With PBEsol+DMFT, we obtain for dicobalt boride (Co₂B) (space group I4/mcm) a calculated VBM–CBM gap of 0.00 eV. Experiment gives it a band gap of 0 eV (a metal, no gap). Calculations on a thin film exposing the (101) face of AgTi (about 14 Å thick, with Au for the outermost Ag) with BLYP yield a calculated VBM–CBM gap of 0.00 eV. Calculations on a Ga(Te)[0] center in Ga₂In₂S₃Te (space group P3m1) (32-atom cell) with r2SCAN+D3(BJ) yield a mean outward displacement of first-shell atoms from the defect site of 0.083 Å and a largest host-atom relaxation distance of 0.112 Å. Calculations on InScN₂ (100) (space group Pmma) (11.3 Å film) with SCAN+rVV10 (remark: doubtful: the gap is so narrow that the bands may be crossed or inverted) yield a calculated VBM–CBM gap of 0.02 eV. With AM05, we obtain for RhCs₄O₄ (010) (space group C2/m) (13.2 Å film) an electron affinity of 2.47 eV. Calculations on Zr₃Se₄Te₂ (space group C2/m) with HSE06+D3(BJ) (remark: doubtful: it includes the strain energy of another functional's geometry) yield a formation enthalpy of -1.35 eV/atom. With DFT-HSE06, we obtain for Sc₆SiSe₅ (010) (space group C2/m) (17.2 Å film) a mean density of states in a window of roughly ±0.2 eV centred on EF of 0.425 states/eV per atom. Calculations on SnPb₂S₂Te (space group P3̄m1) with DFT-r2SCAN yield a formation enthalpy of -0.50 eV/atom. With r2SCAN+SOC, we obtain for a Lu(In) center in phi-In₂Ag (1 in 16) a substitution energy E_sub of -0.95 eV. With DFT-r2SCAN, we obtain for Se substituting for Te (next to 1 Cd and 3 Zn) in CdZn7S6Te2 (space group Cm) (1 in 4) an a-axis length of 13.67 Å, a cell parameter along the b axis of 7.936 Å, a c lattice constant of 6.498 Å, an average distance from the dopant site to its 4 nearest neighbors of 2.469 Å and an atomic volume change ΔΩ/Ω0 of -1.512 %. Calculations on Al₆Zr₃HfSc₂ (space group Imm2) with DFT-HSE06 (remark: doubtful: it includes the strain energy of another functional's geometry) yield a formation enthalpy of -0.46 eV/atom. With SevenNet-l3i5 (machine-learned potential), we obtain for an As(O) center (site 1 of 4) in ZnCuP₂O₇ (space group C2) (1 in 28) a substitution energy E_sub of 4.53 eV. Calculations on La₃P₂S (space group P3̄m1) with DFT-r2SCAN yield a cell volume per atom of 27.2 Å3/atom. With DFT-HSE06, we obtain for AuKBr₆ (space group P1̄) a calculated maximum bandgap in the neighbourhood of the Fermi energy of 2.249 eV and a calculated energy gap between occupied and unoccupied states of 2.249 eV. With DFT (LDA), we obtain for A15 AuTa₃ a mean density of states in a window of roughly ±0.4 eV centred on EF of 1.086 states/eV per atom. Calculations on the (110) surface of Au5Zn4Ge (space group P4/mmm) (9.1 Å film) with DFT-PBEsol yield a work function of 4.84 eV. Calculations on the (001) surface of BaY3Ru (space group Pmma) (19.9 Å film) with BLYP (remark: doubtful: it includes the strain energy of another functional's geometry) yield a γ_surf of 0.55 J/m^2. Calculations on Mo₃TaTi₂ (112̄0) (space group P3m1) (9.1 Å film) with EAM (force field) yield a γ_surf of 1.90 J/m^2. Calculations on a Pd(Si) center in orthorhombic silicon(IV) selenide (space group Ibam) (1 in 16) with evGW0@r2SCAN yield a calculated energy gap between occupied and unoccupied states of 2.057 eV. Calculations on Pd₂Ni₂PtZr (space group Imm2) with DFT-HSE06 (remark: doubtful: the cell and its end members may not have kept one structure) yield an energy relative to the composition-weighted average of ZrPtNi₄ and ZrPtPd₄ in their F4̄3m forms of 6.946 meV per atom. With DFT-r2SCAN, we obtain for Ba₄O₃ (space group R3̄m) an a-axis length of 3.947 Å and a c lattice constant of 40.82 Å. With MVS, we obtain for a neutral Ag vacancy (next to 2 Ag, 3 Al and 7 Zn) in Ag3Zn4Al2 (space group C2/m) (36-atom cell) a mean density of states in a window of roughly ±0.4 eV centred on EF of 0.282 states/eV per atom. Calculations on the (100) surface of LiSrBi (space group Pnma) (12.1 Å film) with DFT-PBEsol yield an electron affinity of 3.21 eV. With DFT-r2SCAN, we obtain for LiCsSeO₄ (space group F4̄3m) an a-axis length of 8.136 Å.